DFT results

Formula, System, Theory, Remark, Result
a-HfO2 between two TiN(001) contacts, Ti atom (bonded to 5 N at 2.07 to 2.16 Å and 1 O at 2.11 Å; in the electrode's outer plane) in a stack, r2SCAN ΔSCF, "atoms' shifts narrowly missed their lab check; one small model of the interface; the stack has a lower, rebuilt form", "Ti 2p3/2 BE (vs. E_F, calibrated to one measured line) 455.49 eV; Ti 2p CLS vs. mean BE inside the electrode 0.31 eV"
low-quartz SiO2 (0001) surface capped with F at 9.7 atoms per nm², "etch step (*O)SiF3 + HF(g) + H2O(g) → *OH + H2O(g) + SiF4(g) (HF breaking the last Si-O back bond, with H2O as the proton's relay; once the site has reacted with 1 HF), 1.44 nm² cell", r2SCAN+rVV10, the saddle covers only a later part of the step; so low a frequency is only rough, transition-state imaginary frequency ν‡ (lower limit) 154 1/cm